DFT results

| crystal | symmetry | case | theory | result |
|---|---|---|---|---|
| In₂GaSe₂S | No. 8 | biaxial ε∥ = +1.6%, (100) plane | PBE+D3(BJ) | lattice constant a 19.67 Å; lattice constant b 3.946 Å; lattice constant c 9.469 Å; density 4.967 g/cm³; mean distance to the nearest neighbour 2.532 Å; shortest distance from In to its first shell of neighbours 2.542 Å |
| HfZrTi₂Si₈ | No. 8 | biaxial ε∥ = +1%, (001) plane | PBE | lattice constant a 7.308 Å; lattice constant b 7.314 Å; lattice constant c 7.276 Å; density 5.206 g/cm³; mean distance to the nearest neighbour 2.558 Å; shortest distance from Si to its first shell of neighbours 2.421 Å |
| Co₇NiSi₈ | No. 146 | biaxial ε∥ = -0.75%, (0001) plane | PBEsol | lattice constant a 6.161 Å; lattice constant c 15.34 Å; density 6.875 g/cm³; mean distance to the nearest neighbour 2.294 Å; shortest distance from Co to its first shell of neighbours 2.283 Å; longest distance from Co to its first shell of neighbours 2.716 Å |
| Cs₃Mn₂VO₆ | No. 2 | - | PBE+U | lattice constant a 6.980 Å; lattice constant b 8.495 Å; lattice constant c 8.747 Å |